At the r²SCAN+rVV10 level, the reaction [C4H12NSi]* + Hf(NMe2)4 → NMe2* + [C4H12NSi]Hf(NMe2)3* (Hf(NMe2)4 = tetrakis(dimethylamido)hafnium) at a full inhibitor layer of (dimethylamino)trimethylsilane (bound by SiMe3(NMe2) → SiC4H12N* + CH3*; 0.9 per nm²) on Al2O3 (amorphous, bare surface) (lateral cell area: 1.11 nm²) (remark: an unconfirmed saddle; one patch of a glass that a learned potential made) shows a net Bader charge of the reacting Al atom at the TS of 2.54 e and a net Bader charge of the reacting Hf atom at the TS of 2.40 e.
According to r²SCAN+rVV10, the reaction N-AlMe2* + H → N-AlMe* + CH4 (ligand's removal by a hydrogen atom; following N-H* + AlMe3 → N-AlMe2* + CH4; the grafted Al is bonded to one N and one NH2 of the surface) on AlN(10-10), outermost Al atoms each bonded to one NH2, outermost N atoms each bonded to one H (0.93 nm² slab cell) has a net Bader charge of the reacting Al atom at the saddle point of 2.27 e, a net Bader charge of the reacting C atom at the saddle point of -0.54 e and a net Bader charge of the reacting H atom at the saddle point of -0.16 e.